{"compound": "GeO₂/Ge(111) stack", "system": "mean line of the regular Ge atoms inside the Ge in a stack", "method": "HSE06 ΔSCF", "remark": "one small model of the interface", "difference of the Ge 2p binding energy from that of gaseous GeH4 (the solid's counted from the valence band maximum of Ge, and the gas's from the vacuum level) [eV]": -7.52}
{"compound": "clean (-111) face of HfO₂ in the monoclinic phase", "system": "C atom (in C2H6N; bonded to 3 H and N; C-N 1.47 Å) of the adsorbed product of the step SiMe3(NMe2) → SiMe3* + NMe2*, adsorbed at an areal density of 0.76/nm²", "method": "HSE06 ΔSCF on r2SCAN+rVV10 geometries", "remark": "not checked against measurements; the product may have lower forms", "XPS chemical shift of C 1s with respect to C bonded to 3 H and one N in gaseous (dimethylamino)trimethylsilane [eV]": -1.13}
{"compound": "the gas-phase dissociative electron attachment e⁻ + Sn(NEtMe) → Sn⁻ + NEtMe", "method": "CCSD(T)//ωB97X-D3(BJ)", "remark": "not checked against measurements", "thermochemical onset at 0 K [eV]": 1.32}
{"compound": "rock-salt MgO with 8 Be for Mg in 16 formula units", "system": "one quasi-random cell, stress-free, space group P1", "method": "DD-PBE0 on r2SCAN+rVV10 geometries", "remark": "not checked against measurements; the rock-salt cell is probably only metastable", "theoretical band-gap energy [eV]": 7.6}
{"compound": "gas-phase dissociation ZrH(NHMe)3⁻ → ZrH(NHMe)2 + NHMe⁻", "method": "ωB97M-V//ωB97X-D3(BJ)", "remark": "not checked against measurements; the ion is at best metastable", "ΔE of dissociation at 0 K [eV]": 3.45}
{"compound": "vacuum-separated ZrO₂ (101) slab containing 8 cation planes and constructed from the non-centrosymmetric orthorhombic structure (space group Pca2_1)", "system": "c as the polar axis, uptake of 1 NH₃ per surface in a 37 Å² cell", "method": "r2SCAN+rVV10", "remark": "not checked against measurements; it may have no barrier to the lower form; only metastable", "average bond length in cation layer 1 from the positive polar surface [Å]": 2.097, "average bond length in cation layer 2 from the positive polar surface [Å]": 2.120, "average bond length in cation layer 3 from the positive polar surface [Å]": 2.135, "average bond length in cation layer 4 from the positive polar surface [Å]": 2.124, "average bond length in cation layer 5 from the positive polar surface [Å]": 2.134, "average bond length in cation layer 6 from the positive polar surface [Å]": 2.136}
{"compound": "Ge on Zn's site with added H near the interface of amorphous HfO2 on amorphous InGaZn4O7", "system": "2.3 Å into the amorphous InGaZn4O7 from interface 1", "method": "HSE", "remark": "one site in one model; binding against interstitial H probably comes from the glass's unlike sites, not an attraction; not checked against measurements", "binding energy (positive if bound) relative to interstitial H 5.8 Å into the amorphous InGaZn₄O₇, Fermi level at mid-gap of amorphous InGaZn₄O₇ [eV]": 0.65}
{"compound": "CH₃CCH₂N(CH₃)CH₃* → CH₃CCHN(CH₃)CH₃* + H* on Al/Ni-terminated NiAl(110)", "method": "RPBE//rev-vdW-DF2", "E_TS − E_IS, with the adsorbed reactant as initial state [eV]": 0.69}
{"compound": "W-site Al in the W(110)/a-SiO₂/W(110) junction enriched in O by 1.8 atoms/nm²", "system": "at interface 1, in the electrode monolayer next to the oxide, with 2 O–defect and 8 W–defect bonds, 8.8×10¹³ cm⁻²", "method": "HSE", "remark": "one site in one model", "Bader charge on Al [e]": 1.62}
{"compound": "[Ru(H₂O)₆]³⁺(aq) + C₅H₇NO₄²⁻(aq) ⇌ [Ru(C₅H₈NO₄)(OH)(H₂O)₃]⁺(aq) + 2 H₂O", "system": "ligand, in any protonation state: L-glutamate", "method": "ωB97M-V/SMD//B3LYP-D4 with 12 explicit outer waters", "remark": "this method missed its lab check; the method's mean absolute error on like measurements is 1.8 log units", "lg K for complex formation at 25 °C": 18.2, "standard molar Gibbs energy of reaction at 25 °C [kJ mol⁻¹]": -104.0}
{"compound": "RhAl", "space_group": "Pm-3m", "system": "N trapped at a vacancy of Al", "method": "RPBE on rescaled r2SCAN geometries", "remark": "not checked against measurements", "log10 of the vacancy concentration per host atom required to trap 50% of the N at 100 °C": -2.7, "log10 of the vacancy concentration per host atom required to trap 50% of the N at 400 °C": -1.8, "log10 of the vacancy concentration per host atom required to trap 50% of the N at 800 °C": -1.4}
{"compound": "gas-phase dissociative ionization e⁻ + Pd(hfac)2 → Pd(hfac) + hfac⁺ (rearranged) + 2 e⁻", "system": "hfac: hexafluoroacetylacetonato", "method": "r2SCAN-D4//ωB97X-D3(BJ)", "remark": "not checked against measurements", "thermochemical onset at 0 K [eV]": 13.95}